the reaction Rh(EtCp)(chd)* → Rh(chd)* + (EtCp)* on Rh(211), chd: 1,3-cyclohexadiene by rev-vdW-DF2 (remark: DFT didn't follow the whole path; the saddle is mainly another motion than the bond's breaking) -> Rh–C distance in the transition state, breaking bond 2.35 Å, imaginary frequency of the transition state (magnitude, rigid slab) 29 cm^-1, Bader charge on the adsorbate in the transition state (net) -0.21 e, zero-point vibrational energy correction to the forward reaction barrier -0.04 eV
Rh(C₂H₅)(CO)₂* → Rh(CO)₂* + C₂H₅* on Al/Rh-terminated RhAl(110) by rev-vdW-DF2 -> Rh–C distance in the transition state, breaking bond 2.83 Å, imaginary frequency of the transition state (magnitude, rigid slab) 62 cm^-1, Bader charge on the adsorbate in the transition state (net) -1.02 e, zero-point vibrational energy correction to the forward reaction barrier -0.07 eV